Calculated properties

We ran rev-vdW-DF2//r²SCAN+rVV10 on the reaction O-H* + MoO2Cl2 → O-MoO2Cl* + HCl at a full inhibitor layer of butanethiol (bound by BuSH + OH* → C4H9S* + H2O; 3.8 per nm²) on hydroxylated monoclinic HfO2(-111), with 2.3 terminal OH and 2.3 bridging OH per nm² (1.31 nm² cell) (remark: not checked against measurements; from a constrained structure, not a true saddle; the inhibitors move aside, over an unknown barrier; the products lie above the transition state) and found that its transition-state energy (relative to the separated reactants) is 0.43 eV and its shift of the transition-state energy by the inhibitor (inhibited less uninhibited surface, each at its best site) is 1.97 eV.